Relaxed structures from a DFT study of an adlayer of EtCp on Al/Ru-terminated RuAl(110)

They can include metastable forms and reference structures, such as a clean host or a free molecule. Learned potentials proposed many of the starting structures, and made any amorphous part.

A slab (Al56C7H9Ru56), relaxed in rev-vdW-DF2 with the first 56 atoms held:
128
Lattice="14.6617 0 0 -4.8872 12.0953 0 0 0 27.5" pbc="T T F"
Al 3.665 0 6
Al 10.996 0 6
Ru 1.222 0.864 6
Ru 8.553 0.864 6
Al 6.109 1.728 6
Al 13.44 1.728 6
Ru 3.665 2.592 6
Ru 10.996 2.592 6
Al 1.222 3.456 6
Al 8.553 3.456 6
Ru -1.222 4.32 6
Ru 6.109 4.32 6
Al 3.665 5.184 6
Al 10.996 5.184 6
Ru 1.222 6.048 6
Ru 8.553 6.048 6
Al -1.222 6.912 6
Al 6.109 6.912 6
Ru 3.665 7.776 6
Ru 10.996 7.776 6
Al 1.222 8.639 6
Al 8.553 8.639 6
Ru -1.222 9.503 6
Ru 6.109 9.503 6
Al -3.665 10.367 6
Al 3.665 10.367 6
Ru 1.222 11.231 6
Ru 8.553 11.231 6
Al 0 0 8.116
Al 7.331 0 8.116
Ru 4.887 0.864 8.116
Ru 12.218 0.864 8.116
Al 2.444 1.728 8.116
Al 9.774 1.728 8.116
Ru 0 2.592 8.116
Ru 7.331 2.592 8.116
Al 4.887 3.456 8.116
Al 12.218 3.456 8.116
Ru 2.444 4.32 8.116
Ru 9.774 4.32 8.116
Al 0 5.184 8.116
Al 7.331 5.184 8.116
Ru -2.444 6.048 8.116
Ru 4.887 6.048 8.116
Al 2.444 6.912 8.116
Al 9.774 6.912 8.116
Ru 0 7.776 8.116
Ru 7.331 7.776 8.116
Al -2.444 8.639 8.116
Al 4.887 8.639 8.116
Ru 2.444 9.503 8.116
Ru 9.774 9.503 8.116
Al 0 10.367 8.116
Al 7.331 10.367 8.116
Ru -2.444 11.231 8.116
Ru 4.887 11.231 8.116
Al 3.67 0.009 10.202
Ru 1.229 0.87 10.214
Ru 8.551 0.852 10.2
Al 6.107 1.726 10.209
Ru 3.664 2.603 10.216
Ru 11.018 2.581 10.239
Al 8.558 3.447 10.198
Al 1.206 3.451 10.203
Ru -1.228 4.334 10.217
Ru 6.111 4.317 10.209
Al 3.676 5.191 10.2
Al 10.984 5.184 10.194
Ru 1.228 6.044 10.212
Ru 8.548 6.046 10.208
Al -1.217 6.919 10.199
Al 6.106 6.913 10.213
Ru 3.661 7.777 10.211
Ru 10.993 7.776 10.207
Al 1.218 8.636 10.207
Al 8.541 8.643 10.2
Ru -1.222 9.506 10.207
Ru 6.091 9.509 10.206
Al -3.665 10.366 10.195
Al 3.658 10.366 10.217
Ru 1.218 11.227 10.206
Ru 8.551 11.245 10.235
Al 11.016 0.009 10.259
Al 13.458 1.739 10.274
Al 7.316 -0.001 12.323
Ru 4.881 0.861 12.306
Al 2.442 1.716 12.339
Al 9.771 1.713 12.28
Ru 7.345 2.594 12.295
Al 4.897 3.452 12.345
Al 12.227 3.468 12.299
Ru 2.453 4.314 12.275
Ru 9.757 4.333 12.292
Al -0.002 5.185 12.333
Al 7.311 5.191 12.34
Ru 4.876 6.046 12.315
Ru 12.198 6.056 12.28
Al 2.437 6.9 12.344
Al 9.76 6.906 12.338
Ru -0.004 7.764 12.303
Ru 7.332 7.781 12.302
Al -2.429 8.635 12.34
Al 4.887 8.633 12.342
Ru 2.428 9.484 12.304
Ru 9.795 9.475 12.285
Al 0.011 10.362 12.342
Al 7.313 10.351 12.302
Ru -2.425 11.21 12.286
Ru 4.857 11.211 12.332
Al -4.851 12.08 12.271
Ru 12.264 0.848 12.544
Ru -0.003 2.607 12.467
C 13.645 0.444 14.388
C -0.191 1.693 14.431
C 12.151 2.171 14.416
C 13.53 2.788 14.412
H 4.742 11.429 14.397
C 12.255 0.744 14.666
H 11.28 2.749 14.743
H 9.182 11.573 14.689
H 0.728 1.723 15.021
H -0.951 3.718 14.954
H 9.476 0.903 15.259
C 5.011 11.986 15.339
H 6.888 10.945 15.512
C 6.513 11.982 15.568
H 4.483 11.451 16.142
H 11.597 0.231 16.603

A slab (Al56C7H9Ru56), relaxed in rev-vdW-DF2 with the first 56 atoms held:
128
Lattice="14.6617 0 0 -4.8872 12.0953 0 0 0 27.5" pbc="T T F"
Al 3.665 0 6
Al 10.996 0 6
Ru 1.222 0.864 6
Ru 8.553 0.864 6
Al 6.109 1.728 6
Al 13.44 1.728 6
Ru 3.665 2.592 6
Ru 10.996 2.592 6
Al 1.222 3.456 6
Al 8.553 3.456 6
Ru -1.222 4.32 6
Ru 6.109 4.32 6
Al 3.665 5.184 6
Al 10.996 5.184 6
Ru 1.222 6.048 6
Ru 8.553 6.048 6
Al -1.222 6.912 6
Al 6.109 6.912 6
Ru 3.665 7.776 6
Ru 10.996 7.776 6
Al 1.222 8.639 6
Al 8.553 8.639 6
Ru -1.222 9.503 6
Ru 6.109 9.503 6
Al -3.665 10.367 6
Al 3.665 10.367 6
Ru 1.222 11.231 6
Ru 8.553 11.231 6
Al 0 0 8.116
Al 7.331 0 8.116
Ru 4.887 0.864 8.116
Ru 12.218 0.864 8.116
Al 2.444 1.728 8.116
Al 9.774 1.728 8.116
Ru 0 2.592 8.116
Ru 7.331 2.592 8.116
Al 4.887 3.456 8.116
Al 12.218 3.456 8.116
Ru 2.444 4.32 8.116
Ru 9.774 4.32 8.116
Al 0 5.184 8.116
Al 7.331 5.184 8.116
Ru -2.444 6.048 8.116
Ru 4.887 6.048 8.116
Al 2.444 6.912 8.116
Al 9.774 6.912 8.116
Ru 0 7.776 8.116
Ru 7.331 7.776 8.116
Al -2.444 8.639 8.116
Al 4.887 8.639 8.116
Ru 2.444 9.503 8.116
Ru 9.774 9.503 8.116
Al 0 10.367 8.116
Al 7.331 10.367 8.116
Ru -2.444 11.231 8.116
Ru 4.887 11.231 8.116
Al 11.002 0.002 10.21
Ru 1.237 0.857 10.24
Ru 8.562 0.876 10.2
Al 6.1 1.719 10.204
Al 13.443 1.717 10.197
Ru 3.675 2.6 10.218
Ru 11.001 2.592 10.21
Al 1.22 3.459 10.196
Al 8.561 3.462 10.2
Ru -1.224 4.316 10.208
Ru 6.114 4.317 10.218
Al 3.666 5.191 10.201
Al 10.993 5.184 10.214
Ru 8.547 6.046 10.21
Ru 1.214 6.053 10.207
Al -1.239 6.911 10.199
Al 6.104 6.912 10.208
Ru 3.662 7.783 10.216
Ru 10.976 7.776 10.198
Al 1.229 8.642 10.209
Al 8.539 8.634 10.206
Ru -1.227 9.514 10.237
Ru 6.104 9.505 10.209
Al 3.666 10.37 10.217
Ru 1.228 11.23 10.204
Ru 8.552 11.217 10.202
Al 3.682 0.012 10.278
Al -3.649 10.382 10.251
Al 7.346 0.01 12.277
Ru 12.235 0.877 12.302
Al 9.782 1.729 12.34
Al 2.457 1.751 12.279
Ru -0.018 2.605 12.286
Ru 7.336 2.592 12.277
Al 4.88 3.446 12.346
Al 12.199 3.471 12.343
Ru 2.429 4.332 12.291
Ru 9.76 4.314 12.314
Al -0.015 5.175 12.336
Al 7.323 5.179 12.348
Ru 4.882 6.035 12.302
Ru -2.448 6.059 12.305
Al 2.451 6.914 12.338
Al 9.77 6.893 12.342
Ru 0.003 7.746 12.276
Ru 7.323 7.767 12.309
Al -2.483 8.631 12.289
Al 4.896 8.638 12.34
Ru 2.455 9.492 12.339
Ru 9.725 9.465 12.301
Al 0.023 10.371 12.262
Al 7.319 10.375 12.339
Ru 4.896 11.242 12.299
Al 9.76 12.065 12.303
Ru 4.911 0.836 12.491
Ru -2.428 11.245 12.518
H 2.36 10.257 14.284
C 2.497 0.499 14.426
C 3.941 0.897 14.434
C -1.184 10.648 14.371
C -0.161 11.766 14.429
C -2.5 11.176 14.636
H 1.708 1.194 14.732
H -0.918 9.624 14.656
H 4.253 1.753 15.041
H -3.334 10.643 15.091
H 6.568 0.393 15.272
C 1.825 10.324 15.28
H 1.212 9.422 15.404
C 1.019 11.614 15.379
H 2.632 10.303 16.026
H 0.604 11.662 16.407

A slab (Al56C7H9Ru56), relaxed in rev-vdW-DF2 with the first 56 atoms held:
128
Lattice="14.6617 0 0 -4.8872 12.0953 0 0 0 27.5" pbc="T T F"
Al 3.665 0 6
Al 10.996 0 6
Ru 1.222 0.864 6
Ru 8.553 0.864 6
Al 6.109 1.728 6
Al 13.44 1.728 6
Ru 3.665 2.592 6
Ru 10.996 2.592 6
Al 1.222 3.456 6
Al 8.553 3.456 6
Ru -1.222 4.32 6
Ru 6.109 4.32 6
Al 3.665 5.184 6
Al 10.996 5.184 6
Ru 1.222 6.048 6
Ru 8.553 6.048 6
Al -1.222 6.912 6
Al 6.109 6.912 6
Ru 3.665 7.776 6
Ru 10.996 7.776 6
Al 1.222 8.639 6
Al 8.553 8.639 6
Ru -1.222 9.503 6
Ru 6.109 9.503 6
Al -3.665 10.367 6
Al 3.665 10.367 6
Ru 1.222 11.231 6
Ru 8.553 11.231 6
Al 0 0 8.116
Al 7.331 0 8.116
Ru 4.887 0.864 8.116
Ru 12.218 0.864 8.116
Al 2.444 1.728 8.116
Al 9.774 1.728 8.116
Ru 0 2.592 8.116
Ru 7.331 2.592 8.116
Al 4.887 3.456 8.116
Al 12.218 3.456 8.116
Ru 2.444 4.32 8.116
Ru 9.774 4.32 8.116
Al 0 5.184 8.116
Al 7.331 5.184 8.116
Ru -2.444 6.048 8.116
Ru 4.887 6.048 8.116
Al 2.444 6.912 8.116
Al 9.774 6.912 8.116
Ru 0 7.776 8.116
Ru 7.331 7.776 8.116
Al -2.444 8.639 8.116
Al 4.887 8.639 8.116
Ru 2.444 9.503 8.116
Ru 9.774 9.503 8.116
Al 0 10.367 8.116
Al 7.331 10.367 8.116
Ru -2.444 11.231 8.116
Ru 4.887 11.231 8.116
Al 3.656 0.003 10.201
Ru 1.207 0.866 10.201
Ru 8.554 0.866 10.207
Al 6.109 1.723 10.195
Al 13.431 1.722 10.209
Ru 3.663 2.608 10.238
Ru 10.994 2.59 10.209
Al 8.56 3.463 10.201
Ru -1.224 4.304 10.201
Ru 6.117 4.318 10.215
Al 10.996 5.183 10.211
Ru 1.238 6.041 10.239
Ru 8.552 6.057 10.215
Al -1.22 6.9 10.199
Al 6.096 6.902 10.201
Ru 3.667 7.787 10.216
Ru 10.998 7.773 10.21
Al 1.215 8.641 10.195
Al 8.563 8.645 10.2
Ru -1.225 9.5 10.209
Ru 6.117 9.499 10.214
Al -3.667 10.367 10.214
Al 3.671 10.373 10.201
Ru 1.219 11.232 10.206
Ru 8.55 11.229 10.211
Al 6.108 12.092 10.209
Al 1.241 3.47 10.25
Al 3.684 5.198 10.273
Al 7.345 -0.001 12.338
Ru 4.906 0.845 12.287
Ru 12.212 0.851 12.309
Al 2.423 1.723 12.295
Al 9.786 1.721 12.342
Ru -0.041 2.561 12.301
Ru 7.346 2.573 12.285
Al 4.914 3.454 12.285
Al 12.202 3.459 12.34
Ru 9.765 4.316 12.306
Al -0.017 5.16 12.291
Al 7.332 5.174 12.335
Ru -2.433 6.052 12.302
Al 2.451 6.936 12.285
Al 9.78 6.907 12.345
Ru -0.022 7.795 12.288
Ru 7.334 7.771 12.275
Al 4.879 8.64 12.337
Al -2.465 8.65 12.341
Ru 2.424 9.518 12.285
Ru 9.761 9.498 12.315
Al -0.015 10.367 12.337
Al 7.325 10.359 12.345
Ru -2.442 11.243 12.303
Ru 4.885 11.221 12.304
Al 9.776 12.08 12.341
Ru 2.467 4.338 12.525
Ru 4.895 6.052 12.473
C 3.752 3.849 14.397
C 4.687 5.027 14.421
C 2.431 5.717 14.396
C 3.854 6.206 14.421
C 2.393 4.289 14.643
H 4.085 2.853 14.713
H 1.603 6.363 14.71
H 5.616 4.973 14.993
H 4.113 7.101 14.991
H 1.366 2.49 15.19
H 0.356 3.94 15.207
C 1.361 3.56 15.46
C 1.621 3.722 16.964
H 2.609 3.322 17.238
H 1.591 4.782 17.258
H 0.861 3.185 17.549

A slab (Al56C7H9Ru56), relaxed in rev-vdW-DF2 with the first 56 atoms held:
128
Lattice="14.6617 0 0 -4.8872 12.0953 0 0 0 27.5" pbc="T T F"
Al 3.665 0 6
Al 10.996 0 6
Ru 1.222 0.864 6
Ru 8.553 0.864 6
Al 6.109 1.728 6
Al 13.44 1.728 6
Ru 3.665 2.592 6
Ru 10.996 2.592 6
Al 1.222 3.456 6
Al 8.553 3.456 6
Ru -1.222 4.32 6
Ru 6.109 4.32 6
Al 3.665 5.184 6
Al 10.996 5.184 6
Ru 1.222 6.048 6
Ru 8.553 6.048 6
Al -1.222 6.912 6
Al 6.109 6.912 6
Ru 3.665 7.776 6
Ru 10.996 7.776 6
Al 1.222 8.639 6
Al 8.553 8.639 6
Ru -1.222 9.503 6
Ru 6.109 9.503 6
Al -3.665 10.367 6
Al 3.665 10.367 6
Ru 1.222 11.231 6
Ru 8.553 11.231 6
Al 0 0 8.116
Al 7.331 0 8.116
Ru 4.887 0.864 8.116
Ru 12.218 0.864 8.116
Al 2.444 1.728 8.116
Al 9.774 1.728 8.116
Ru 0 2.592 8.116
Ru 7.331 2.592 8.116
Al 4.887 3.456 8.116
Al 12.218 3.456 8.116
Ru 2.444 4.32 8.116
Ru 9.774 4.32 8.116
Al 0 5.184 8.116
Al 7.331 5.184 8.116
Ru -2.444 6.048 8.116
Ru 4.887 6.048 8.116
Al 2.444 6.912 8.116
Al 9.774 6.912 8.116
Ru 0 7.776 8.116
Ru 7.331 7.776 8.116
Al -2.444 8.639 8.116
Al 4.887 8.639 8.116
Ru 2.444 9.503 8.116
Ru 9.774 9.503 8.116
Al 0 10.367 8.116
Al 7.331 10.367 8.116
Ru -2.444 11.231 8.116
Ru 4.887 11.231 8.116
Al 3.664 0 10.211
Ru 1.224 0.88 10.201
Ru 8.55 0.859 10.21
Al 6.106 1.721 10.202
Ru 3.668 2.593 10.209
Ru 10.998 2.578 10.238
Al 1.232 3.463 10.207
Al 8.552 3.457 10.197
Ru -1.209 4.317 10.204
Ru 6.108 4.317 10.207
Al 3.666 5.186 10.209
Al 11.006 5.181 10.2
Ru 8.555 6.047 10.206
Ru 1.224 6.051 10.212
Al -1.221 6.912 10.214
Al 6.103 6.903 10.2
Ru 3.656 7.778 10.213
Ru 11 7.78 10.208
Al 1.214 8.636 10.207
Al 8.561 8.638 10.194
Ru -1.223 9.505 10.211
Ru 6.112 9.488 10.21
Al -3.666 10.38 10.2
Al 3.679 10.373 10.204
Ru 1.221 11.222 10.213
Ru 8.539 11.24 10.244
Al 13.419 1.716 10.253
Al 6.093 12.081 10.276
Al 0.014 0.034 12.298
Al 7.33 0.022 12.315
Ru 4.895 0.869 12.303
Al 2.461 1.727 12.34
Al 9.744 1.739 12.279
Ru 0.047 2.625 12.302
Ru 7.314 2.612 12.291
Al 4.873 3.463 12.343
Al 12.243 3.457 12.309
Ru 2.447 4.335 12.309
Ru 9.758 4.344 12.286
Al -0.002 5.2 12.342
Al 7.316 5.183 12.339
Ru 12.215 6.036 12.304
Ru 4.887 6.057 12.303
Al 2.447 6.928 12.348
Al 9.79 6.915 12.336
Ru 0.006 7.78 12.315
Ru 7.352 7.759 12.282
Al -2.427 8.632 12.341
Al 4.893 8.636 12.321
Ru 2.444 9.52 12.287
Ru 9.792 9.488 12.286
Al 7.312 10.341 12.281
Al -0.008 10.372 12.346
Ru -2.457 11.229 12.303
Ru 12.178 0.852 12.522
Ru 4.879 11.222 12.471
C 10.836 1.229 14.404
C 6.029 10.978 14.39
C 7.415 11.567 14.386
C 5.089 12.081 14.474
C 12.216 0.888 14.639
H 10.428 2.199 14.716
H 8.286 10.977 14.69
H 2.763 10.398 14.76
H 5.855 10.039 14.919
H 8.099 0.791 15.147
H 12.976 1.508 15.114
C 8.819 0.013 15.461
C 3.206 10.788 15.698
H 3.882 10.012 16.088
H 9.231 0.363 16.43
H 2.39 10.923 16.422

A slab (Al56C7H9Ru56), relaxed in rev-vdW-DF2 with the first 56 atoms held:
128
Lattice="14.6617 0 0 -4.8872 12.0953 0 0 0 27.5" pbc="T T F"
Al 3.665 0 6
Al 10.996 0 6
Ru 1.222 0.864 6
Ru 8.553 0.864 6
Al 6.109 1.728 6
Al 13.44 1.728 6
Ru 3.665 2.592 6
Ru 10.996 2.592 6
Al 1.222 3.456 6
Al 8.553 3.456 6
Ru -1.222 4.32 6
Ru 6.109 4.32 6
Al 3.665 5.184 6
Al 10.996 5.184 6
Ru 1.222 6.048 6
Ru 8.553 6.048 6
Al -1.222 6.912 6
Al 6.109 6.912 6
Ru 3.665 7.776 6
Ru 10.996 7.776 6
Al 1.222 8.639 6
Al 8.553 8.639 6
Ru -1.222 9.503 6
Ru 6.109 9.503 6
Al -3.665 10.367 6
Al 3.665 10.367 6
Ru 1.222 11.231 6
Ru 8.553 11.231 6
Al 0 0 8.116
Al 7.331 0 8.116
Ru 4.887 0.864 8.116
Ru 12.218 0.864 8.116
Al 2.444 1.728 8.116
Al 9.774 1.728 8.116
Ru 0 2.592 8.116
Ru 7.331 2.592 8.116
Al 4.887 3.456 8.116
Al 12.218 3.456 8.116
Ru 2.444 4.32 8.116
Ru 9.774 4.32 8.116
Al 0 5.184 8.116
Al 7.331 5.184 8.116
Ru -2.444 6.048 8.116
Ru 4.887 6.048 8.116
Al 2.444 6.912 8.116
Al 9.774 6.912 8.116
Ru 0 7.776 8.116
Ru 7.331 7.776 8.116
Al -2.444 8.639 8.116
Al 4.887 8.639 8.116
Ru 2.444 9.503 8.116
Ru 9.774 9.503 8.116
Al 0 10.367 8.116
Al 7.331 10.367 8.116
Ru -2.444 11.231 8.116
Ru 4.887 11.231 8.116
Ru 1.217 0.863 10.224
Ru 8.55 0.863 10.21
Al 6.111 1.735 10.198
Al 13.451 1.737 10.226
Ru 3.661 2.594 10.229
Ru 10.991 2.578 10.21
Al 8.55 3.454 10.212
Ru -1.225 4.309 10.204
Ru 6.11 4.331 10.207
Al 3.657 5.174 10.235
Al 10.995 5.176 10.205
Ru 1.238 6.039 10.212
Ru 8.556 6.046 10.211
Al -1.221 6.913 10.206
Al 6.122 6.918 10.2
Ru 3.678 7.774 10.213
Ru 10.997 7.771 10.211
Al 1.226 8.636 10.207
Al 8.557 8.64 10.213
Ru -1.222 9.505 10.207
Ru 6.113 9.504 10.211
Al -3.673 10.363 10.198
Al 3.667 10.367 10.211
Ru 1.224 11.231 10.21
Ru 8.545 11.237 10.213
Al -1.22 12.093 10.195
Al 6.099 12.088 10.198
Al 1.216 3.451 10.281
Al -0.016 5.204 12.223
Al 14.644 0.021 12.326
Ru 4.9 0.847 12.283
Ru 12.182 0.852 12.288
Al 2.438 1.723 12.292
Al 9.751 1.738 12.343
Ru 7.307 2.582 12.305
Al 12.21 3.445 12.31
Al 4.891 3.484 12.309
Ru 9.776 4.321 12.302
Al 7.344 5.176 12.344
Ru 4.925 6.082 12.291
Ru 12.197 6.05 12.304
Al 2.452 6.902 12.327
Al 9.763 6.926 12.343
Ru 0 7.786 12.305
Ru 7.331 7.778 12.31
Al -2.443 8.629 12.333
Al 4.888 8.659 12.347
Ru 2.447 9.492 12.303
Ru 9.787 9.526 12.304
Al 0.011 10.362 12.34
Al 7.339 10.361 12.346
Ru -2.434 11.22 12.283
Ru 4.896 11.238 12.312
Al 2.458 12.08 12.342
Ru -0.009 2.616 12.485
Ru 2.443 4.313 12.47
C 1.144 2.255 14.406
C 2.442 3.012 14.376
H 0.22 6.593 14.508
H -2.01 5.45 14.61
H 3.365 2.544 14.728
C 0.103 3.226 14.65
C 2.14 4.396 14.663
H 1.104 1.248 14.826
C 0.717 4.526 14.81
H -0.868 2.981 15.077
H 2.848 5.105 15.093
C 0.048 5.78 15.272
C -1.449 5.689 15.543
H -1.833 6.648 15.915
H 0.59 6.143 16.164
H -1.694 4.908 16.278

A slab (Al56C14H18Ru56), relaxed in rev-vdW-DF2 with the first 56 atoms held:
144
Lattice="14.6617 0 0 -4.8872 12.0953 0 0 0 27.5" pbc="T T F"
Al 3.665 0 6
Al 10.996 0 6
Ru 1.222 0.864 6
Ru 8.553 0.864 6
Al 6.109 1.728 6
Al 13.44 1.728 6
Ru 3.665 2.592 6
Ru 10.996 2.592 6
Al 1.222 3.456 6
Al 8.553 3.456 6
Ru -1.222 4.32 6
Ru 6.109 4.32 6
Al 3.665 5.184 6
Al 10.996 5.184 6
Ru 1.222 6.048 6
Ru 8.553 6.048 6
Al -1.222 6.912 6
Al 6.109 6.912 6
Ru 3.665 7.776 6
Ru 10.996 7.776 6
Al 1.222 8.639 6
Al 8.553 8.639 6
Ru -1.222 9.503 6
Ru 6.109 9.503 6
Al -3.665 10.367 6
Al 3.665 10.367 6
Ru 1.222 11.231 6
Ru 8.553 11.231 6
Al 0 0 8.116
Al 7.331 0 8.116
Ru 4.887 0.864 8.116
Ru 12.218 0.864 8.116
Al 2.444 1.728 8.116
Al 9.774 1.728 8.116
Ru 0 2.592 8.116
Ru 7.331 2.592 8.116
Al 4.887 3.456 8.116
Al 12.218 3.456 8.116
Ru 2.444 4.32 8.116
Ru 9.774 4.32 8.116
Al 0 5.184 8.116
Al 7.331 5.184 8.116
Ru -2.444 6.048 8.116
Ru 4.887 6.048 8.116
Al 2.444 6.912 8.116
Al 9.774 6.912 8.116
Ru 0 7.776 8.116
Ru 7.331 7.776 8.116
Al -2.444 8.639 8.116
Al 4.887 8.639 8.116
Ru 2.444 9.503 8.116
Ru 9.774 9.503 8.116
Al 0 10.367 8.116
Al 7.331 10.367 8.116
Ru -2.444 11.231 8.116
Ru 4.887 11.231 8.116
Al 3.681 0.007 10.189
Al 10.988 0.011 10.208
Ru 1.222 0.871 10.242
Ru 8.534 0.872 10.235
Ru 3.665 2.596 10.22
Ru 10.999 2.596 10.186
Al 8.534 3.446 10.249
Ru -1.198 4.308 10.236
Ru 6.109 4.312 10.247
Al 3.648 5.18 10.189
Al 11.011 5.182 10.199
Ru 8.571 6.045 10.2
Ru 1.215 6.061 10.209
Al -1.23 6.914 10.194
Al 6.13 6.915 10.195
Ru 3.677 7.771 10.206
Ru 10.995 7.776 10.207
Al 1.221 8.639 10.194
Al 8.55 8.641 10.218
Ru -1.235 9.507 10.207
Ru 6.106 9.508 10.209
Al -3.688 10.366 10.194
Al 3.668 10.362 10.192
Ru 1.222 11.218 10.206
Ru 8.532 11.237 10.205
Al 6.091 1.717 10.269
Al 13.458 1.733 10.26
Al 1.239 3.465 10.273
Ru 12.176 0.836 12.335
Al 2.483 1.724 12.283
Al 9.784 1.761 12.266
Al 4.855 3.442 12.297
Al 12.226 3.432 12.274
Ru 9.833 4.357 12.297
Al 0.01 5.203 12.288
Al 7.364 5.19 12.303
Ru -2.447 6.073 12.295
Ru 4.878 6.058 12.257
Al 2.428 6.918 12.325
Al 9.76 6.936 12.345
Ru -0.023 7.793 12.283
Ru 7.324 7.763 12.314
Al -2.458 8.646 12.345
Al 4.901 8.622 12.344
Ru 2.463 9.477 12.285
Ru 9.781 9.513 12.313
Al 7.345 10.349 12.348
Al 0.018 10.357 12.326
Ru -2.429 11.208 12.257
Ru 4.885 11.194 12.286
Al 2.432 12.063 12.27
Al 9.75 12.08 12.307
Ru 4.891 0.826 12.459
Ru 0.048 2.579 12.546
Ru 7.304 2.574 12.525
Ru 2.441 4.365 12.459
C 6.02 0.61 14.377
H 12.088 1.079 14.437
C 7.418 1.177 14.363
C 5.121 1.743 14.417
C 1.445 2.234 14.391
C 5.995 2.97 14.411
C 2.236 3.509 14.423
C -0.102 3.917 14.397
C 1.259 4.576 14.383
C 7.376 2.601 14.64
H 8.278 0.57 14.672
H 1.889 1.28 14.702
C 0.046 2.496 14.666
H 5.618 3.945 14.742
H -0.987 4.474 14.721
H 1.41 5.512 14.925
H 0.928 11.791 14.939
H 4.226 1.722 15.044
H 9.397 3.125 15.124
H 3.124 3.585 15.056
H 11.949 2.63 15.326
H 8.242 4.451 15.276
C 12.374 1.617 15.382
H 14.262 0.588 15.497
C 8.375 3.371 15.461
C 13.881 1.621 15.576
H 11.871 1.07 16.193
H -0.561 1.949 16.612
C 8.227 3.07 16.959
H 8.392 2.001 17.164
H 7.219 3.329 17.316
H 8.955 3.647 17.547

A slab (Al56C14H18Ru56), relaxed in rev-vdW-DF2 with the first 56 atoms held:
144
Lattice="14.6617 0 0 -4.8872 12.0953 0 0 0 27.5" pbc="T T F"
Al 3.665 0 6
Al 10.996 0 6
Ru 1.222 0.864 6
Ru 8.553 0.864 6
Al 6.109 1.728 6
Al 13.44 1.728 6
Ru 3.665 2.592 6
Ru 10.996 2.592 6
Al 1.222 3.456 6
Al 8.553 3.456 6
Ru -1.222 4.32 6
Ru 6.109 4.32 6
Al 3.665 5.184 6
Al 10.996 5.184 6
Ru 1.222 6.048 6
Ru 8.553 6.048 6
Al -1.222 6.912 6
Al 6.109 6.912 6
Ru 3.665 7.776 6
Ru 10.996 7.776 6
Al 1.222 8.639 6
Al 8.553 8.639 6
Ru -1.222 9.503 6
Ru 6.109 9.503 6
Al -3.665 10.367 6
Al 3.665 10.367 6
Ru 1.222 11.231 6
Ru 8.553 11.231 6
Al 0 0 8.116
Al 7.331 0 8.116
Ru 4.887 0.864 8.116
Ru 12.218 0.864 8.116
Al 2.444 1.728 8.116
Al 9.774 1.728 8.116
Ru 0 2.592 8.116
Ru 7.331 2.592 8.116
Al 4.887 3.456 8.116
Al 12.218 3.456 8.116
Ru 2.444 4.32 8.116
Ru 9.774 4.32 8.116
Al 0 5.184 8.116
Al 7.331 5.184 8.116
Ru -2.444 6.048 8.116
Ru 4.887 6.048 8.116
Al 2.444 6.912 8.116
Al 9.774 6.912 8.116
Ru 0 7.776 8.116
Ru 7.331 7.776 8.116
Al -2.444 8.639 8.116
Al 4.887 8.639 8.116
Ru 2.444 9.503 8.116
Ru 9.774 9.503 8.116
Al 0 10.367 8.116
Al 7.331 10.367 8.116
Ru -2.444 11.231 8.116
Ru 4.887 11.231 8.116
Al 3.681 0.008 10.189
Al 10.988 0.011 10.208
Ru 1.222 0.871 10.242
Ru 8.534 0.872 10.234
Ru 3.665 2.597 10.22
Ru 10.999 2.596 10.186
Al 8.534 3.446 10.249
Ru -1.197 4.308 10.237
Ru 6.109 4.312 10.247
Al 3.648 5.18 10.189
Al 11.012 5.182 10.199
Ru 8.571 6.046 10.2
Ru 1.215 6.061 10.209
Al -1.23 6.914 10.194
Al 6.131 6.915 10.195
Ru 3.677 7.772 10.206
Ru 10.995 7.776 10.207
Al 1.22 8.639 10.194
Al 8.55 8.641 10.218
Ru -1.235 9.507 10.207
Ru 6.106 9.508 10.209
Al -3.688 10.366 10.194
Al 3.668 10.362 10.192
Ru 1.222 11.218 10.206
Ru 8.532 11.237 10.205
Al 6.091 1.717 10.269
Al 13.458 1.733 10.26
Al 1.239 3.465 10.273
Ru 12.176 0.837 12.336
Al 2.484 1.724 12.283
Al 9.785 1.76 12.265
Al 4.856 3.442 12.297
Al 12.226 3.433 12.274
Ru 9.833 4.357 12.296
Al 0.01 5.203 12.288
Al 7.364 5.19 12.303
Ru -2.446 6.073 12.295
Ru 4.877 6.057 12.257
Al 2.428 6.918 12.325
Al 9.76 6.936 12.345
Ru -0.023 7.793 12.283
Ru 7.324 7.763 12.314
Al -2.459 8.646 12.346
Al 4.901 8.622 12.344
Ru 2.464 9.478 12.286
Ru 9.781 9.513 12.313
Al 7.344 10.349 12.348
Al 0.018 10.357 12.326
Ru -2.428 11.209 12.257
Ru 4.885 11.194 12.287
Al 2.432 12.063 12.27
Al 9.75 12.08 12.307
Ru 4.891 0.827 12.459
Ru 0.048 2.579 12.546
Ru 7.306 2.573 12.525
Ru 2.442 4.365 12.46
C 6.019 0.612 14.378
H 12.093 1.066 14.436
C 7.418 1.176 14.363
C 5.122 1.748 14.417
C 1.447 2.234 14.391
C 5.999 2.972 14.411
C 2.237 3.51 14.424
C -0.102 3.914 14.398
C 1.258 4.575 14.384
C 7.38 2.6 14.64
H 8.276 0.568 14.671
H 1.892 1.28 14.701
C 0.047 2.494 14.666
H 5.624 3.948 14.742
H -0.988 4.471 14.722
H 1.409 5.512 14.925
H 0.925 11.795 14.941
H 4.227 1.729 15.043
H 9.404 3.106 15.129
H 3.124 3.587 15.057
H 11.948 2.619 15.324
H 8.264 4.447 15.261
C 12.378 1.607 15.38
H 14.269 0.584 15.495
C 8.383 3.368 15.458
C 13.885 1.616 15.576
H 11.876 1.059 16.192
H -0.559 1.944 16.612
C 8.223 3.085 16.958
H 8.37 2.016 17.176
H 7.217 3.365 17.306
H 8.957 3.658 17.544
